{"compound": "Au₂InNi", "space_group": "P4/mmm, tetragonal", "method": "r²SCAN", "density of states within about 0.2 eV of the Fermi energy [states/eV per atom]": 0.542, "average vF [10⁵ m/s]": 6.216}
{"compound": "AlGaLaY", "space_group": "F-43m, cubic", "method": "PET-OMAD-S (machine-learned potential)", "softest optical mode frequency at q = 0 (negative if unstable) [1/cm]": 130.5}